First-principles data

Crystal; Symmetry; System; Theory; Remark; Result
Bi2BaSe4(130) surface; Cmcm, orthorhombic; terminated by BaSe over 2 Se, from the bulk band edges; hybrid DFT (HSE06); -; ionization potential 4.90 eV
SbPO4; P2_1/m, monoclinic; O_i center; r2SCAN+rVV10 with HSE06 band edges; -; "transition level above valence band (+2/0) 0.69 eV; transition level below conduction band (+2/0) 4.77 eV; transition level above valence band (0/-1) 2.35 eV; transition level below conduction band (0/-1) 3.11 eV"
AuOF; R-3, rhombohedral; F_O center; r2SCAN with HSE06 band edges; -; "transition level above valence band (+1/0) 1.87 eV; transition level below conduction band (+1/0) 1.36 eV; transition level above valence band (0/-1) 2.82 eV; transition level below conduction band (0/-1) 0.41 eV"
Dy2O3; Ia-3, cubic; Cr_i center; hybrid DFT (HSE06); "further charges may be stable; 4f levels left out"; "transition level above valence band (+1/0) 4.71 eV; transition level below conduction band (+1/0) 0.78 eV"
Al16Pt7Ti6(110) surface; Fm-3m, cubic; terminated by TiAl2 (out of Ti2Al2) over 2 Al; DFT (r2SCAN); -; work function 4.52 eV
Bi2ZnK4(110) surface; C222_1, orthorhombic; terminated by half a plane of K over K, from the bulk band edges; hybrid DFT (HSE06); -; ionization potential 2.68 eV
CsSbPo2; P21/c; Mg on Sb's site, in the growth that favours it most; r2SCAN+rVV10 with HSE06 band edges; -; formation energy with Fermi level in mid gap 0.73 eV
Zn4P6N12Se(211) surface; I-43m, cubic; terminated by half a plane of N over 2 P; DFT (r2SCAN); -; work function 6.21 eV
Al8ScCa3(10-11) surface; R3m, rhombohedral; terminated by half a plane of Al over Ca, 3 Al and Sc; DFT (r2SCAN); -; work function 3.46 eV
rhombohedral Ca3SiO5; R3m, rhombohedral; Li_Ca center, 9b (0.18, 0.82, 0.55); r2SCAN with HSE06 band edges; "further charges may be stable; The perfect crystal gains by a distortion that a defect or a carrier set off in another calculation, so it is probably unstable at 0 K, and these numbers are for the undistorted form"; "unpaired electrons (charge 0) 1; unpaired electrons (charge -1) 0.00"
ordered Sb2Se0.75S2.25; P-1, triclinic; F_S center, Wyckoff 2i, x = 0.06, y = 0.06, z = 0.38, growth conditions giving the defect its lowest formation energy; r2SCAN+rVV10 with HSE06 band edges; further charges may be stable; "formation energy with Fermi level at valence band top (charge +1) -0.53 eV; formation energy with Fermi level at valence band top (charge 0) 0.77 eV; formation energy with Fermi level at valence band top (charge -1) 1.90 eV"
InNaS2(10-14) surface; R-3m, rhombohedral; terminated by S over NaIn; DFT (r2SCAN); -; surface energy 0.34 J/m2
BiAgF4(101) surface; I4_1/amd, tetragonal; terminated by half a plane of F over Ag, from the bulk band edges; hybrid DFT (HSE06); -; electron affinity 2.72 eV
C10H8N6Se2Zn; Cmce, orthorhombic; V_H center, Wyckoff site 16g, x = 0.11, y = 0.18, z = 0.06; hybrid DFT (HSE06); -; "transition level above valence band (+1/-1) 1.37 eV; transition level below conduction band (+1/-1) 1.66 eV"
WC-type NbN(0001) surface; -; terminated by half a plane of N over Nb; DFT (r2SCAN); -; surface energy 3.43 J/m2
TiSn3O8; Immm; (010) surface, ending in 2 O over TiSn3O4, from the bulk band edges; hybrid DFT (HSE06); -; ionization potential 9.03 eV
InLiK2As2; Cmce, orthorhombic; C_As center, lattice site 8e (0.25, 0.4, 0.25), growth environment where the defect forms most readily; r2SCAN+rVV10 with HSE06 band edges; -; formation energy with Fermi level in mid gap 3.34 eV
InSiTe3; C2/m, monoclinic; H_i center; hybrid DFT (HSE06); further charges may be stable; "transition level above valence band (+1/-1) 1.00 eV; transition level below conduction band (+1/-1) 0.09 eV"
W; Im-3m, cubic; isolated Zn impurity; DFT (r2SCAN); it replaces W; "heat of solution from its element 1.16 eV; heat of solution at saturation 1.16 eV; change of volume -1.7 Å³ per solute atom; strongest binding with a neighbouring vacancy 0.32 eV"
ordered BeTe0.5Se0.5; I-42d, tetragonal; Se_i center; r2SCAN with HSE06 band edges; -; "transition level above valence band (+2/0) 0.21 eV; transition level below conduction band (+2/0) 2.75 eV; transition level above valence band (0/-2) 2.82 eV; transition level below conduction band (0/-2) 0.13 eV"
B-type Sc2O3(20-1) surface; -; terminated by O over O and 2 Sc, from the bulk band edges; hybrid DFT (HSE06); -; ionization potential 7.97 eV
ordered Cd0.25Zn0.75S; P-43m, cubic; Cr_Zn center; r2SCAN with HSE06 band edges; further charges may be stable; "zero phonon line (electron capture at charge +1) 1.79 eV; relaxation energy (electron capture at charge +1) 0.41 eV; mean phonon energy (electron capture at charge +1) 34 meV; lower bound on the Huang Rhys factor (electron capture at charge +1) 12.0; classical barrier to nonradiative capture (electron capture at charge +1) 1.18 eV; emission peak if radiative (electron capture at charge +1) 1.38 eV"
zinc-blende ZnSe; -; nearest-neighbor Cl_Se–V_Se pair; DFT (r2SCAN); -; metastable transition level above valence band (+3/+2) 0.96 eV
Ba2TeSe2; I4/mmm, tetragonal; F_Se center; r2SCAN+rVV10 with HSE06 band edges; -; "transition level above valence band (0/-1) 0.95 eV; transition level below conduction band (0/-1) 1.02 eV"
orthorhombic FeBiO3(110) surface; -; terminated by Bi over half a plane of O, O and O, from the bulk band edges; hybrid DFT (HSE06); -; electron affinity 3.05 eV
beta′-ZnAg(111) surface; -; terminated by half a plane of Zn over Ag; DFT (r2SCAN); -; surface energy 1.16 J/m2
FeSrP2O7(001) surface; P2_1/c, monoclinic; terminated by O over Sr; r2SCAN+U; -; surface energy 0.83 J/m2
4M-YSeF; -; N_Se center, crystallographic site 2e, x/a = 0.59, y/b = 0.25, z/c = 0.77; r2SCAN with HSE06 band edges; -; "transition level above valence band (0/-1) 0.89 eV; transition level below conduction band (0/-1) 2.16 eV"
Ag2S2O7(010) surface; P-1, triclinic; terminated by O over O, from the bulk band edges; hybrid DFT (HSE06); -; ionization potential 8.28 eV
Al7BN8; Cm; Be on B's site; DD-RSH-CAM; further charges may be stable; emission width at 300 K (electron capture at charge 0) 0.73 eV
Ga2SrO4; P2_1/c, monoclinic; Ga_Sr center, lattice site 4e (0.46, 0.74, 0.15), growth environment where the defect forms most readily; r2SCAN with HSE06 band edges; -; "formation energy with Fermi level at valence band top (charge +1) -1.26 eV; formation energy with Fermi level at valence band top (charge 0) 2.29 eV; formation energy with Fermi level at valence band top (charge -1) 5.99 eV"
monoclinic HfO2; P21/c; Ba on Hf's site next to Ba on Hf's site; hybrid DFT (HSE06); "a lower state of Ba_Hf–Ba_Hf(+1) may be missing; shallow levels aren't counted"; highest stable charge 1 e